Calculated properties

Task: estimate the r²SCAN result for the (110) surface of Ba4Zr3TiO12 (I4mm) (ending in half a plane of O over Ba2ZrTiO2, from the bulk band edges).
Answer: valence band maximum below the vacuum level 6.06 eV

Task: estimate the HSE result for the (101) surface of ZnCoPdO4 (Imma) (ending in Co over Zn, from the bulk band edges).
Answer: valence band maximum below the vacuum level 3.69 eV

Q: What does r²SCAN+rVV10 give for the (112) surface of CuAu-I ordered InGaAs2 (P-4m2) (ending in As over InGa, from the bulk band edges)?
A: The valence band maximum below the vacuum level is 5.01 eV.

Task: estimate the r²SCAN result for Tm(SeO3)Cl(101) (No. 62) (terminated by O (out of SeO) over Se (out of SeO) and Cl, from the bulk band edges) (remark: 4f levels left out).
Answer: valence band maximum below the vacuum level 8.02 eV

Task: estimate the HSE result for lacunar spinel GeV4S8(100) (terminated by 2 S over 2 S and 2 V, from the bulk band edges).
Answer: valence band maximum below the vacuum level 5.95 eV

Q: What does r²SCAN give for Co3InSnS2(0001) (No. 166) (terminated by a half layer of In over S, from the bulk band edges)?
A: The valence band maximum below the vacuum level is 4.71 eV.

Task: estimate the HSE result for the (110) surface of Y2P4O13 (C2221) (ending in O (out of YPO2) over O, YPO (out of YPO2) and O, from the bulk band edges).
Answer: valence band maximum below the vacuum level 9.45 eV

Q: What does HSE give for the (111) surface of Ca5GeSe6 (C2/m) (ending in Ca2Se2 over CaGeSe2, from the bulk band edges)?
A: The valence band maximum below the vacuum level is 5.00 eV.

Q: What does HSE give for YBi(AsO4)2(110) (No. 119) (terminated by 2 O over YAs, from the bulk band edges)?
A: The valence band maximum below the vacuum level is 7.99 eV.

Q: What does r²SCAN+U+rVV10 give for Rb3Mn2Cl7(001) (No. 139) (terminated by Cl over Rb, from the bulk band edges)?
A: The valence band maximum below the vacuum level is 5.78 eV.

Q: What does r²SCAN+rVV10 give for BaAg2GeSeS3(11-1) (No. 1) (terminated by Ag over 2 S, from the bulk band edges)?
A: The valence band maximum below the vacuum level is 4.74 eV.

Task: estimate the HSE result for the (010) surface of Eu2W3O12 (C2/c) (ending in 4 O over 2 O, from the bulk band edges).
Answer: valence band maximum below the vacuum level 8.82 eV